First-principles data

Within MACE-MPA-0+D3(BJ) (machine-learned potential), Na2La4Ta2S11O (P1) is found to have an atomic volume of 21.8 Å³/atom.

InGeS3 (P-31m) was studied in r²SCAN+rVV10, where its atomic volume equals 22.5 Å³/atom.